Crystal & Space group & Case & Method & Remark & Result \\
\hline
Sc2BiS & R-3m & (11-20) face, film thickness 7.6 Å & r2SCAN+SOC & - & electronic DOS in a window of about ±0.2 eV centered on the Fermi energy 0.550 states/eV per atom \\
Mg2SeI2 & R-3m & - & optB88-vdW & doubtful: it includes the strain energy of another functional's geometry & formation energy per atom -1.46 eV/atom \\
Cd2OS & Pmmn & - & r2SCAN & - & formation energy per atom -0.93 eV/atom \\
SrPtPd2As & C2/m & Ca incorporated on the Sr sublattice (Ca(Sr)), 1 in every 6 substituted & r2SCAN+SOC & doubtful: it includes the strain energy of another functional's geometry & substitutional energy 0.03 eV \\